First-principles data

PET-OMat-S (machine-learned potential) run on (100) cesium copper tribromide surface (space group I4/mmm, tetragonal), 7.3 Å thick layer finished: surface energy σ = 0.06 J m⁻²
HSE03 run on MnFe3Co2SnSi (space group P-4m2, tetragonal) finished: theoretical band gap = 0.00 eV
TASK run on ZrVS2Se2 (space group P2/m, monoclinic), 2D sheet, 2-layer stack finished: work function φ = 6.00 eV
SCAN+rVV10 run on LiAl5S4Se4 (space group P-42m, tetragonal) (remark: doubtful: it includes the strain energy of another functional's geometry) finished: E_form = -1.19 eV per atom
DFT-HSE06 run on copper germanide (space group P63/mmc, hexagonal) finished: near-Fermi-level density of states (DOS, window half-width ≈ 0.2 eV) = 0.216 states/eV per atom
DFT-PBEsol run on (110) Ti2NiAu surface (space group P4mm, tetragonal), 4.5 Å thick layer finished: work function φ = 4.31 eV
DFT-PBEsol run on ilmenite-type magnesium titanate, H dopant on an O site, 1 out of 24 finished: M_tot per cell = 1 μB, maximum atom-resolved spin moment = 0.340 μB
r2SCAN+SOC run on LaIrRhAs2 (space group Cmme), Si substituting for As (4-fold site), 1 in 12 (remark: doubtful: it includes the strain energy of another functional's geometry) finished: energy of substitution = -0.43 eV
DFT-PBEsol run on ordered Si0.25Ge0.75C (space group Cm, monoclinic) finished: harmonic mean of the directional hole effective masses = 0.513 m_e, ΔE_mix vs. P63mc SiC and P63mc GeC = 8.455 meV atom⁻¹
vdW-DF2 run on Tl2ReBr6 (space group C2/m, monoclinic), 2D sheet, 1 ML (remark: not the ground state) finished: electron affinity χ = 5.21 eV
DFT-HSE06 run on Ca2PtAuN (space group P4/mmm) finished: near-Fermi-level density of states (DOS, window half-width ≈ 0.4 eV) = 0.374 states/eV per atom
BEEF-vdW run on (001) CoPd2Ni5 surface (space group Immm, orthorhombic), 15.0 Å thick layer finished: magnetization M = 0.70 μB/atom
DFT-PBEsol run on (100) ordered Mg0.2Hg0.4Zn0.4Se surface (space group I-4m2, tetragonal), 6.2 Å thick layer finished: ionization potential (IP) = 5.39 eV
rVV10 run on GaAlSeS (space group P3m1) finished: harmonic mean of the directional hole effective masses = 0.375 m_e, shear modulus (VRH average) = 17.82 GPa, Hill-averaged Young's modulus = 45.28 GPa, C11 = 97.57 GPa, C12 = 26.68 GPa
DFT-r2SCAN run on (010) Y6RuRh5 surface (space group Cmmm, orthorhombic), 21.5 Å thick layer finished: work function φ = 3.61 eV
r2SCAN+D3(BJ) run on In2Ga2P3As (space group P3m1), (11-20) surface, 6.0 Å film finished: surface energy σ = 0.77 J m⁻²
DFT-HSE06 run on (110) full-Heusler HfNi2Sn surface (space group Fm-3m, cubic), 8.8 Å thick layer finished: work function φ = 4.20 eV
GAM run on (110) Co4Pt5Ni surface (space group P4/mmm, tetragonal), 7.5 Å thick layer finished: magnetization M = 1.14 μB/atom
N12 run on (11-20) Y2ScAlO6 surface (space group R-3, rhombohedral), 5.5 Å thick layer (remark: doubtful: it includes the strain energy of another functional's geometry) finished: surface energy σ = 1.05 J m⁻²
DFT-r2SCAN run on Hg2SnSiAs4 (space group I-4), (100) surface, 9.0 Å film finished: ionization potential (IP) = 5.11 eV
PET-OMat-S (machine-learned potential) run on TiZr4In (space group P2/m, monoclinic) finished: bulk modulus = 82 GPa
SevenNet-0 (machine-learned potential) run on Cr2WMoN4 (space group P-6m2) finished: average volume per atom = 9.4 Å³/atom
r2SCAN+rVV10 run on scandium thiophosphate, Ti dopant on a Sc site in a sheet, 1 out of 6 finished: electron affinity χ = 4.63 eV
DFT (LDA) run on In4Ga3P2As5 (space group R3m, rhombohedral), neutral antisite As on the P sublattice (site 1 of 2), 42-atom supercell, referenced to the pure elements (remark: doubtful: it includes the strain energy of another functional's geometry) finished: ΔE_f = -0.13 eV
optB88-vdW run on (100) TaNi4Ga surface (space group C2/m, monoclinic), 8.5 Å thick layer finished: theoretical band gap = 0.00 eV
DFT-r2SCAN run on (110) Pb3Sn3SeTe5 surface (space group P2/m, monoclinic), 11.6 Å thick layer finished: theoretical minimum direct band gap = 0.419 eV
DFT-HSE06 run on Ti13Si3 (space group Pmm2), Ga substituting for Si (site 3 of 3), 1 in 6 finished: near-Fermi-level density of states (DOS, window half-width ≈ 0.4 eV) = 0.624 states/eV per atom
GAM run on (010) Sc2CoSiGe surface (space group C2/m, monoclinic), 7.9 Å thick layer finished: near-Fermi-level density of states (DOS, window half-width ≈ 0.2 eV) = 1.006 states/eV per atom
DFT-r2SCAN run on La2PdNiCu (space group P21/m, monoclinic) finished: bulk modulus = 56 GPa
DFT-HSE06 run on CoPdNi4 (space group P3m1, trigonal) finished: theoretical band gap = 0.00 eV
SG4 run on SrLa2P2N6 (space group P-1, triclinic), neutral La vacancy, calculated in a cell of 33 atoms finished: theoretical widest gap in the density of states around E_F = 2.180 eV, theoretical electronic gap between occupied and empty levels = 0.000 eV
PBEsol+D3(BJ) run on ordered GaTe0.5Se0.5 (space group P3m1, trigonal), 2D sheet, 1 ML (remark: doubtful) finished: electron affinity χ = 3.70 eV